Simulation summary

- low quartz (SiO$_2$), Mg-K pair (Mg$_{Si}$–K$_{i}$), q = 0, S = 1/2, approximately C1 symmetry: DD-PBE0 on HSE06 geometries (remark: HSE06, which gave the structure, may spread the hole too far) total spin population on the K atoms 0.00 electrons, total spin population on the Mg atoms -0.01 electrons, total spin population on the O atoms 1.00 electrons, total spin population on the Si atoms 0.00 electrons